{"compound": "monoclinic HfO2(-111) hydroxylated to 2.3 bridged and 2.3 terminal OH groups/nm²", "system": "Ti atom (bonded to 4 O, and to 2 O of the surface) of intact adsorbed Ti(OiPr)4, areal coverage of 0.57 per square nanometer", "method": "r2SCAN+rVV10", "shortest Ti–O bond length [angstrom]": 1.78, "maximum Ti–O bond length [angstrom]": 2.02, "smallest r(Ti–O) to a substrate atom [angstrom]": 2.13, "largest Ti(adsorbate)–O(surface) bond distance [angstrom]": 2.20, "height along the surface normal, measured from the adsorbate-free slab's topmost heavy atom [angstrom]": 0.9}